Q: What does PBE give for MgZnNI (space group R3m, #160)?
A: The volume is 17.6 Å³ per atom.